First-principles data

Co₃Ge₂RuSi₂Y₂ (No. 25), m/n superlattice, m = 1, n = 1 | DFT (PBEsol) | mean distance from Si to its 5 nearest neighbours: 2.321 Å